Simulation summary

1. PbCd₃S₄ in Cm, no. 8, in the PbCd₃Se₄ lattice: r²SCAN lowest optical phonon at the zone centre (negative if imaginary) 34.84 cm⁻¹
2. In₂GaAs₃ in I4̄m2, no. 119: GGA-PBEsol lowest optical phonon at the zone centre (negative if imaginary) 48.42 cm⁻¹, mean lattice thermal conductivity at 300 K 14.76 W/(m K), lattice thermal conductivity across the c axis at 300 K 15.69 W/(m K), lattice thermal conductivity along the c axis at 300 K 12.90 W/(m K), mean lattice thermal conductivity at 300 K with a single isotope of each element 14.81 W/(m K)